{"formula": "polar o-Hf0.5Zr0.5O2 with 6.25% of the cations replaced by Sc and 1.56% of the O sites left vacant as compensation", "case": "(111) film, biaxial strain ε = +3%, one quasi-random cation arrangement in a Hf15Zr15Sc2O63 cell", "xc": "LDA", "remark": "not checked against measurements", "a lattice parameter [Å]": 5.244, "lattice constant b [Å]": 5.055, "cell parameter c [Å]": 5.075}
{"formula": "bare (100) face of TiN", "case": "reaction pyrrole → NC4H4* + H* (by N-H scission, with the H going to the surface's N), 1.16 nm² supercell, gas pressure 10 Pa", "xc": "transition-state theory on optB88-vdW//r2SCAN+rVV10", "remark": "r2SCAN+rVV10 missed its lab check on sticking probabilities", "Arrhenius activation energy of the reaction from the adsorbed state at 250 °C [eV]": 0.48, "log10(k/s⁻¹) from the adsorbed state at 250 °C": 7.9, "log10 kr (reverse reaction, kr in s⁻¹) at 250 °C": 11.0, "log10 of the forward turnover frequency in s⁻¹ at 250 °C, neglecting the reverse reaction": 2.7}